Calculated properties

Compound; Symmetry; Case; Theory; Result
Ba4MgIn; P4/mmm, no. 123; -; hybrid DFT (HSE06); density of states within about 0.4 eV of the Fermi level 0.839 states/eV per atom
Pt4NiCu11; Fmmm; Mg substituting for Cu (site 5 of 5), 1 in 22; SCAN+rVV10; density of states within about 0.4 eV of the Fermi level 0.592 states/eV per atom
Ca3LaY4C16; I4mm; -; DFT (r2SCAN); "density of states within about 0.4 eV of the Fermi level 0.203 states/eV per atom; energy of mixing from LaYC4 and CaYC4 in the P4/nmm structure 2.393 meV/atom"
Cu2RhSe4; P2/m, no. 10; Cl substitutional on Se (next to 2 Cu and 2 Rh), 1 out of 16; GAM; density of states within about 0.4 eV of the Fermi level 0.477 states/eV per atom
TaMo; P4/nmm, no. 129; neutral Mo antisite on the Ta site (next to 5 Mo and 9 Ta), periodic cell with 32 atoms; DFT (PBEsol); density of states within about 0.4 eV of the Fermi level 0.634 states/eV per atom
Nb6RhAu; Pm-3, no. 200; neutral Rh antisite on the Au site, periodic cell with 32 atoms; BEEF-vdW; density of states within about 0.4 eV of the Fermi level 1.053 states/eV per atom
tetragonal VIr; -; -; DFT-LDA; density of states within about 0.4 eV of the Fermi level 1.091 states/eV per atom
Pd5Si; Cmcm; Al substituting for Si, 1 in 6; r2SCAN+rVV10; density of states within about 0.4 eV of the Fermi level 0.656 states/eV per atom